- YWN₃ [R3c, rhombohedral], at p = 5 GPa: DSH+SOC calculated lowest direct bandgap 2.332 eV
- Ba₃In₃Ge₂SbO₁₄ [P321, trigonal]: DFT (PBEsol) calculated lowest direct bandgap 2.697 eV
- wurtzite BeO [P6₃mc, hexagonal], under biaxial strain of +1% in the (10-10) plane: PBEsol+D3 calculated lowest direct bandgap 7.335 eV; vs experiment: unstrained BeO (P63mc): band gap 10.59 eV (ground-state structure, not zinc-blende)
- SnCl₃Br [Pmn2₁, orthorhombic], at p = 3 GPa: HSE06+D3 calculated lowest direct bandgap 4.105 eV
- ZrSi₂C₃ [Imm2, orthorhombic]: evGW@r2SCAN calculated lowest direct bandgap 0.847 eV
- Li2GeSSe2 [Imm2]: optB88-vdW calculated lowest direct bandgap 0.361 eV
- rhombohedral BaTiO₃ [R3m, rhombohedral], (10-10)-plane biaxial strain: +3%, cell clamped out of plane: DFT (PBEsol) calculated lowest direct bandgap 3.030 eV; vs experiment: unstrained BaTiO3 (P4mm): smallest direct gap 3.05 eV (298 K, optical absorption)
- Rb₂NaLiTe₂ [P-4m2, tetragonal], in the Cs₂NaLiTe₂ lattice: WC calculated lowest direct bandgap 1.944 eV